Simulation summary

DFT (LDA) run on Ta6In3C4 (P-6m2), compare: mixture finished: V_0 (LDA) = 14.26 Å^3/atom, LDA-calculated formation enthalpy ΔH_f at 0 K = -0.523 eV per atom
r2SCAN+D4 run on ZrBi3 (I4/mcm) finished: bulk modulus K = 61 GPa
r2SCAN+rVV10 run on SnNbO3F(100) surface (P21/c) finished: surface energy per unit area = 0.25 J m⁻²
hybrid DFT (HSE06) run on Be2ZnP6 (P-1) finished: calculated smallest direct gap = 1.67 eV
DFT (r2SCAN) run on ordered Cs0.75K0.25Na2BO3 (Pmm2) finished: magnetization M = 0.00 μB/atom
r2SCAN+rVV10 run on Ag2CuNbTe4 (P-42m) finished: ΔH_f = -0.28 eV per atom
DFT (r2SCAN) run on alpha-Zr (P63/mmc), dilute Sb solute finished: solution energy of Sb on the Zr site = -1.56 eV, solution energy of Sb on the Zr site at saturation = 0.74 eV, relaxation volume of Sb on the Zr site = -5.0 Å3, Sb–vacancy binding energy for Sb on the Zr site = 0.27 eV
an optimally tuned hybrid (PBE-based) run on LiBC (P63/mmc) finished: calculated E_g,dir − E_g,fund (OT hybrid functional) = 0.31 eV, short-range HFX fraction α_SR (tuned) = 16.7 %, Wannier function spread (tuning orbital) = 3.27 Å²
the study of adsorption in HSE06 (starting from r2SCAN's structures) run on NiCuAl3 (P-3m1), (11-20) surface finished: H adsorption energy (HSE06) = -0.43 eV
r2SCAN+rVV10 run on CsRbPdGe2 (Pmma) finished: magnetization M = 0.00 μB/atom
DFT (r2SCAN) run on CrZrO5 (Pnma) finished: bulk modulus K = 92 GPa
DFT (LDA) run on MoSiAs (Pnma) finished: mass per unit volume = 7.47 g cm⁻³, signed distance to the hull of all other phases (positive above) = 164 meV atom⁻¹, total density of states (TDOS) at E_F = 0.56 per eV per atom
DFT (r2SCAN) run on LiTa5Os4(101) surface (C2/m) finished: surface energy per unit area = 2.75 J m⁻²
r2SCANh run on Ga3BO6 (Pnma) finished: atomic volume = 9.1 Å^3/atom
DFT (r2SCAN) run on Sc2Hf4TaN8 (I4/mmm) finished: magnetization M = 0.00 μB/atom
DFT (r2SCAN) run on Ti2VMo3Os (Pnma) finished: ΔH_f = -0.32 eV per atom
DFT (r2SCAN) run on LuInZr2N2(10-11) surface (P63/mmc) finished: surface energy per unit area = 1.60 J m⁻²
r2SCAN+rVV10 run on cubic perovskite CsSnCl3 finished: ΔH_f = -1.70 eV per atom
r2SCAN+rVV10 run on TaW3 (Fm-3m), (331) surface finished: surface energy per unit area = 4.03 J m⁻²
DD-r2SCANH with spin-orbit coupling run on SrSnSe2 (R-3m) finished: DD-r²SCANH E_g(min. direct) − E_g(fundamental) = 0.00 eV
DFT (r2SCAN) run on Y2Hf3N6 (C2/m) finished: bulk modulus K = 187 GPa
DFT (r2SCAN) run on Ir2TaO6 (P42/mnm) finished: bulk modulus K = 281 GPa
r2SCAN, against HSE06's band edges run on Cs2AgScI6 (I4/m), hydrogen at an interstitial site finished: depth of the donor charge transition level from the CBM = 1.15 eV, acceptor ionization energy = 1.89 eV, deepest defect transition level, from the nearer of the VBM and CBM = 1.15 eV, formation energy of H_i⁺ at the VBM = 0.41 eV
DFT (r2SCAN) run on Ba3Ca3Au2Si (P-62m) finished: bulk modulus K = 30 GPa
DFT (r2SCAN) run on Sc2WOs3 (P-3m1) finished: G = 128 GPa, Young's modulus E = 325 GPa
r2SCAN+rVV10 run on ordered Mg0.5Cd0.5Te (Pna21) finished: magnetization M = 0.00 μB/atom
DFT (r2SCAN) run on Zr9N10(0001) surface (P63/mmc) finished: electron work function = 5.64 eV
DFT (r2SCAN) run on SiAs2 (Pnma) finished: magnetization M = 0.00 μB/atom
r2SCAN+D4 run on AlMo3Si2(NH)2(OH)N6 (Cm) finished: magnetization M = 0.00 μB/atom
DFT (r2SCAN) run on Ba4Ge3O10 (C2/c) finished: atomic volume = 16.9 Å^3/atom
r2SCAN+rVV10 run on Rb2In4Se7(10-13) surface (P31c) (remark: may be polar) finished: surface energy per unit area = 0.35 J m⁻²
DFT (r2SCAN) run on Li2SnO3 (Immm) finished: ΔH_f = -2.05 eV per atom